Ni3Cu3Sn2 (space group Pmm2) by SevenNet-0 (machine-learned potential) (remark: without LO-TO splitting) -> maximum zone-center phonon frequency (no LO-TO splitting) 216 1/cm
trigonal Sc₃Ga₅BAl₃N₁₂ (space group P31m) by PBEsol (remark: without LO-TO splitting) -> maximum zone-center phonon frequency (no LO-TO splitting) 788 1/cm
tetragonal Ge₂SeTe (space group P4/mmm), at 1.5 gigapascals by AM05 (remark: without LO-TO splitting) -> maximum zone-center phonon frequency (no LO-TO splitting) 110 1/cm
trigonal MgGeN₂ (space group P3m1), at 8 gigapascals by PBEsol (remark: without LO-TO splitting) -> maximum zone-center phonon frequency (no LO-TO splitting) 851 1/cm